First-principles data

orthorhombic Au3 La3 Y2 (Immm); r2SCAN; E_f: -0.65 eV atom⁻¹
tetragonal Mo3 W2 (I4/mmm); HSE06 (remark: doubtful: it includes the strain energy of another functional's geometry); E_f: -0.01 eV atom⁻¹
Fe6AlGaSi4 (P6/mmm); LDA; E_f: -0.44 eV atom⁻¹
monoclinic Ca5 Mg1 S2 Te4 (C2/m); SG4 (remark: doubtful: it includes the strain energy of another functional's geometry); E_f: -1.56 eV atom⁻¹